CoNi (P4/nmm) | r2SCAN meta-GGA | field gradient Vzz (Co): 1.24 ×10²¹ V/m² | field gradient's asymmetry (Co): 0.00 | quadrupole coupling size (Co): 12.6 MHz | highest NQR line (Co): 2.70 MHz | field gradient Vzz (Ni): -0.72 ×10²¹ V/m² | field gradient's asymmetry (Ni): 0.00
Mo6AgSe6 (C2/m, monoclinic) | r²SCAN+rVV10 | field gradient Vzz (Ag): -6.69 ×10²¹ V/m² | field gradient's asymmetry (Ag): 0.37
CuAm2S2O14Te2 (P-1, triclinic) | r²SCAN+U | field gradient Vzz (Cu): -17.9 ×10²¹ V/m² | field gradient's asymmetry (Cu): 0.24 | quadrupole coupling size (Cu): 95.3 MHz | highest NQR line (Cu): 48.1 MHz | field gradient Vzz (Te): -48.2 ×10²¹ V/m² | field gradient's asymmetry (Te): 0.16
InPt5Mn2 (Pbam, orthorhombic) | r2SCAN meta-GGA | field gradient Vzz (Mn): -1.36 ×10²¹ V/m² | field gradient's asymmetry (Mn): 0.68 | quadrupole coupling size (Mn): 10.9 MHz | highest NQR line (Mn): 3.03 MHz | field gradient Vzz (In): -5.54 ×10²¹ V/m² | field gradient's asymmetry (In): 0.95
AuNiY2 (Amm2, orthorhombic) | r2SCAN meta-GGA | field gradient Vzz (Ni): -2.42 ×10²¹ V/m² | field gradient's asymmetry (Ni): 0.05 | quadrupole coupling size (Ni): 9.47 MHz | highest NQR line (Ni): 4.74 MHz
AlZnRbAs2 (Cmme, orthorhombic) | r²SCAN+rVV10 | field gradient Vzz (Rb): 0.43 ×10²¹ V/m² | field gradient's asymmetry (Rb): 0.27 | quadrupole coupling size (Rb): 1.39 MHz | highest NQR line (Rb): 0.701 MHz | field gradient Vzz (Zn): -18.1 ×10²¹ V/m² | field gradient's asymmetry (Zn): 0.05
Y2CaSi2 (P4/mbm, tetragonal) | r2SCAN meta-GGA | field gradient Vzz (Si): 2.91 ×10²¹ V/m² | field gradient's asymmetry (Si): 0.23
C10H11CoNO8 (P21) | r²SCAN+rVV10 | field gradient Vzz (N): -7.89 ×10²¹ V/m² | field gradient's asymmetry (N): 0.36 | quadrupole coupling size (N): 3.90 MHz | highest NQR line (N): 3.28 MHz | field gradient Vzz (Co): -9.89 ×10²¹ V/m² | field gradient's asymmetry (Co): 0.69
U6Mn (I4/mcm) | r2SCAN meta-GGA | field gradient Vzz (Mn): -6.16 ×10²¹ V/m² | field gradient's asymmetry (Mn): 0.00 | quadrupole coupling size (Mn): 49.2 MHz | highest NQR line (Mn): 14.7 MHz
Cu4Y2P5 (I4/mmm, tetragonal) | r2SCAN meta-GGA | field gradient Vzz (Y): 0.86 ×10²¹ V/m² | field gradient's asymmetry (Y): 0.00 | field gradient Vzz (Cu): -3.09 ×10²¹ V/m² | field gradient's asymmetry (Cu): 0.63 | quadrupole coupling size (Cu): 16.5 MHz | highest NQR line (Cu): 8.76 MHz
V2NbO6 (P1, triclinic) | r²SCAN+U | field gradient Vzz (Nb): 12.1 ×10²¹ V/m² | field gradient's asymmetry (Nb): 0.49 | quadrupole coupling size (Nb): 93.3 MHz | highest NQR line (Nb): 15.3 MHz
C18H15BrNO3P (P-1) | r²SCAN+rVV10 | field gradient Vzz (Br): 73.1 ×10²¹ V/m² | field gradient's asymmetry (Br): 0.09 | quadrupole coupling size (Br): 546 MHz | highest NQR line (Br): 273 MHz